DFT (PBE) predicts that TiIrO4 (space group #47) (uniaxial strain ε = +1% along [010]) has a theoretical band gap E_g of 0.00 eV.

DFT (PBEsol) gives In2SbAs (space group P-4m2) a mean atomic volume of 31.4 Å^3/atom.

MACE-MPA-0 (machine-learned potential) predicts that BaCaLuAsO6 (space group F-43m) has an E_f of -2.73 eV atom⁻¹.

SevenNet-0 (machine-learned potential) predicts that BaPbHf2O6 (space group #123) (remark: without LO-TO splitting) has a top zone-centre optical mode of 730 cm^-1.